Calculated properties

- clean copper (111) surface, inhibitor layer of 3-hexyne (bound by hexyne → C6H9* + ½ H2), supercell area of 1.48 nm²: optB88-vdW//r2SCAN+rVV10 (remark: r2SCAN+rVV10 missed its lab check on layers' densities and losses) reaction energy per added molecule (from 0 to 0.7 per nm²) -0.49 eV, reaction energy per added molecule (from 0.7 to 1.3 per nm²) -0.38 eV, reaction energy per added molecule (from 1.3 to 2 per nm²) -0.48 eV, reaction energy per added molecule (from 2 to 2.7 per nm²) -0.16 eV, reaction energy per added molecule (from 2.7 to 3.4 per nm²) 0.19 eV
- amorphous SiO2 with 4.1 OH per nm², inhibitor layer of aniline (bound by aniline + OH* → C6H6N* + H2O), 1.45 nm² cell: rev-vdW-DF2//r2SCAN+rVV10 (remark: r2SCAN+rVV10 missed its lab check on layers' densities and losses; one patch of a glass that a learned potential made; the slab has a lower form; this layer may not form) reaction energy per added molecule (from 0 to 0.7 per nm²) 0.12 eV, reaction energy per added molecule (from 0.7 to 1.4 per nm²) 0.13 eV, reaction energy per added molecule (from 1.4 to 2.1 per nm²) 0.13 eV, reaction energy per added molecule (from 2.1 to 2.8 per nm²) 0.24 eV
- amorphous HfO2 surface bearing 6.7 OH groups per nm², inhibitor layer of ethanol (bound by EtOH + OH* → C2H5O* + H2O), supercell area of 1.19 nm²: rev-vdW-DF2//r2SCAN+rVV10 (remark: r2SCAN+rVV10 missed its lab check on layers' densities and losses; one patch of a glass that a learned potential made) reaction energy per added molecule (from 0 to 0.8 per nm²) -0.15 eV, reaction energy per added molecule (from 0.8 to 1.7 per nm²) -0.21 eV, reaction energy per added molecule (from 1.7 to 2.5 per nm²) -0.14 eV, reaction energy per added molecule (from 2.5 to 3.3 per nm²) -0.10 eV, reaction energy per added molecule (from 3.3 to 4.2 per nm²) -0.08 eV, reaction energy per added molecule (from 4.2 to 5 per nm²) -0.09 eV
- bare Mo(110) substrate, ordered monolayer of the thiol C10H5F17S (R-SH → RS* + ½ H2, R = 1H,1H,2H,2H-perfluorodecyl): r2SCAN+rVV10 on rev-vdW-DF2 geometries (remark: not checked against measurements; a small difference, which magnifies errors) reaction energy per added molecule (on going from 2.38 to 2.86 per nm², negative if favourable) -3.6 eV, reaction energy per added molecule (on going from 2.86 to 3.58 per nm², negative if favourable) -2.9 eV